Simulation summary

1. bare monoclinic ZrO2(-111), surface O atom (bonded to 2 Zr, and to C of the adsorbate; 0.1 Å above the adsorbate-free surface's top heavy atom) beside intact adsorbed CO2, coverage 0.75 per nm²: r2SCAN+rVV10 d$_{min}$(O–Zr) 2.16 Å, largest bond length d(O–Zr) 2.32 Å, length of the O-C bond to the adsorbed species 1.33 Å
2. titanium impurity diffusion along the Σ7 [$\bar{1}$11](321) STGB of FCC iridium: PBEsol (remark: the same calculation in r2SCAN missed its lab check) substitutional Ti energy relative to the most stable Ti site there 0.00 eV, energy of the Ti–vacancy pair on the Ir lattice sites above the Ti ground-state configuration there 1.24 eV